r2SCAN run on GeO2 [C2221] finished: calculated smallest direct gap = 4.274 eV; vs measured: GeO2 (rutile, P42/mnm): band gap 4.68 eV
RPA@r²SCAN run on ScYB4 [Pmmm], 1/1 SL finished: formation energy = -0.74 eV per atom
optB86b-vdW run on In4S3 [R-3m] finished: volume = 23.9 Å³ per atom
PBEsol+DMFT run on PdZr2Sb3 [P-4m2], ε_biax = +1.5% in the (001) plane finished: largest lasting moment of a d shell in the paramagnet = 0.029 μB, largest instantaneous moment of a d shell = 0.752 μB, mass enhancement of the quasiparticles = 1.007
rVV10 run on Hg2C2P3N [P21] finished: volume = 22.7 Å³ per atom
EAM (force field) run on Ni2CuTa4 [Cmmm] finished: bulk modulus = 137 GPa
PBEsol run on MoCrSi4C6 [P3m1] finished: magnetic moment = 0.16 μB per atom
HSE06 run on RuMn3 [Pm-3m] (remark: doubtful: a missing or small moment may come from starting with too little spin, or none) finished: density of states within about 0.2 eV of the Fermi level = 0.817 states/eV per atom